Simulation summary

Compound; Symmetry; Case; Method; Remark; Energy of substitution [eV]
Ge5Si; P21; Sn_Ge center (site 2 of 5), 1 in 20; optB88-vdW; doubtful: it includes the strain energy of another functional's geometry; 0.32
hexagonal ZnTe; P63mc; Hg_Zn center, 1 in 18; DFT-PBEsol; -; 0.60
In3AlAs4 (indium aluminum arsenide); Amm2; Pb_In center (site 1 of 2), 1 in 12; PET-MAD-S 1.6 (machine-learned potential); -; 1.15
Zr-Zn-In-Al compound ZrZnInAl; Pmmm; Mg_In center, 1 in 8; r²SCAN+rVV10; doubtful; 0.10
YCu2BiO2Se2; P4mm; S_Se center (site 1 of 2), 1 in 8; DFT (LDA); doubtful: it includes the strain energy of another functional's geometry; -0.41
In2Al3P5 (indium aluminum phosphide); C2; Cd_In center, 1 in 6; MS0; doubtful: it includes the strain energy of another functional's geometry; 1.53
Mo3S4; R-3; F substituting for S (4-fold site), 1 in 16; DFT-r2SCAN; -; -1.21
Ti2IrNiCu2Al2; P-4m2; Zn_Cu center (site 1 of 2), 1 in 8; DFT-r2SCAN; -; 0.11
Li7TaO6 (lithium tantalum oxide); R3; Pt_Li center (site 1 of 3), 1 in 28; AM05; doubtful: it includes the strain energy of another functional's geometry; 6.21
CsAlTe2 (cesium aluminum telluride); C2; As_Te center (4-fold site), 1 in 16; DFT (LDA); doubtful: it includes the strain energy of another functional's geometry; 1.53
Ca-Pt-Zn-Sn compound Ca2Pt4ZnSn3; C222; Al_Sn center (4-fold site), 1 in 9; BEEF-vdW; doubtful: it includes the strain energy of another functional's geometry; -0.56
Hf4InGaN2 (hafnium indium gallium nitride); P-6m2; S_N center, 1 in 8; DFT-r2SCAN; doubtful; 2.06